Calculated properties

## tetragonal GeLa4Mg3 (P4/mmm, #123), (110) slab, 13.9 Å slab
r²SCAN+SOC results
computed band gap E_g: 0.0 eV

## tetragonal cadmium cyanamide (CdCN2) (I-42d, #122), (110) slab, 13.8 Å slab
DFT-PBEsol results
computed band gap E_g: 2.1 eV